DFT results

Crystal, Space group, System, Functional, Remark, Result
TaAu5, C2/m, pressurized to 9 GPa, HISS+SOC, -, cell volume per atom 16.5 Å^3/atom
Si4SeS5O2, P1, -, r2SCAN+D3(BJ), doubtful: it includes the strain energy of another functional's geometry, heat of formation -1.25 eV per atom
NaCuHgHfSSe3, P1, -, DFT-PBEsol, -, lowest q = 0 optical phonon frequency ν_opt (minus sign if imaginary) 31.18 cm⁻¹
Pd4Cu3, R3, -, EAM (force field), -, cell volume per atom 13.7 Å^3/atom
CdAlSbSe, R3m, -, HLE17, -, average electron effective mass 0.13 m₀
ordered In0.5Ga0.5BiO4, P-1, -, DFT-r2SCAN, without LO-TO splitting, maximum zone-center phonon frequency (no LO-TO splitting) 691 cm⁻¹
CdY2Ag, Fm-3m, -, DFT (LDA), without LO-TO splitting, maximum zone-center phonon frequency (no LO-TO splitting) 149 cm⁻¹
Ca2Ag3AuIn2, P-4m2, -, MACE-MPA-0 (machine-learned potential), -, heat of formation -0.39 eV per atom
MgY3C, Pm-3m, at the lattice parameters of MgY3O, DFT-r2SCAN, -, lowest q = 0 optical phonon frequency ν_opt (minus sign if imaginary) 99.21 cm⁻¹
ordered Mo0.25W0.75O3, P1, -, DFT-PBEsol, -, D_calc 6.413 g/cm^3; average nearest-neighbor distance 1.786 Å; lattice parameter a 5.279 Å; unit cell dimension b 5.336 Å; unit cell dimension c 7.717 Å; mean nearest-neighbour (NN) distance of tungsten for a coordination number of 6 1.925 Å
dihafnium sulfide (Hf2S), P63/mmc, +1.2% isotropic strain within the (10-10) plane, DFT (LDA), -, strain energy 4.370 meV atom⁻¹; average in-plane stress (tensile positive) 3.154 GPa
ordered Sn0.8Ge0.1Si0.1, I-4, -, DFT-HSE06, -, computed Eg 0.00 eV
CaSnSb2O8, Cmmm, -, DD-RSH-CAM, -, computed minimum direct band gap 4.188 eV
cubic CsGeBr3, Pm-3m, -, DFT-HSE06, -, cell volume per atom 34.5 Å^3/atom
Cu2IrGa, P4/mmm, -, r2SCAN+SOC, -, heat of formation -0.20 eV per atom
Ag4SrAs2, R-3m, -, DFT-HSE06, -, mean density of states in a window of roughly ±0.2 eV centred on EF 0.045 states/eV per atom
Ag4TiTe3S, Cm, -, DFT-HSE06, -, cell volume per atom 28.0 Å^3/atom
HfSn4S6Se4, P3m1, -, rVV10, -, lowest q = 0 optical phonon frequency ν_opt (minus sign if imaginary) 13.47 cm⁻¹
Ag2ZnSiS4, Pc, +1.5% isotropic strain within the (010) plane, r2SCAN+D3(BJ)-ATM, -, cell volume per atom 20.8 Å^3/atom
CaAg2SiSeS3, P1, -, DFT-PBEsol, doubtful: the gap is so narrow that the bands may be inverted, directionally averaged hole effective mass (harmonic mean) 0.335 m₀
Ti2TaNbC4, P2/m, -, PET-OMat-S (machine-learned potential), -, heat of formation -0.78 eV per atom
ordered Mg0.2Hg0.8S0.2Te0.8, I-4m2, +1.5% isotropic strain within the (001) plane, N12, -, lowest q = 0 optical phonon frequency ν_opt (minus sign if imaginary) 12.75 cm⁻¹
AgMn2GaTe4, I-42m, -, PBEsol+SOC, -, computed minimum direct band gap 1.017 eV
Hf3CO2, Immm, at the lattice parameters of Hf3CN2, DFT-r2SCAN, -, average nearest-neighbor distance 2.236 Å; mean O-site bond distance (CN = 6) 2.319 Å